DFT results

α-cristobalite SiO2(101) with 4.9 single silanols per nm², band of the Si-O stretch of OH bonded to Si (mixed with the bend of OH bonded to Si; motion of the slab's own bonds; 5 modes per cell) at the reacting site before the step O-SiMe3* + SiCl4 → O-SiCl3* + SiMe3Cl (earlier: SiMe3(NMe2) binds at O-H and loses NMe2 as HNMe2), 1.6 nm² cell by rev-vdW-DF2 (remark: not checked against measurements) -> IR intensity per cell with the field normal to the surface 360 km/mol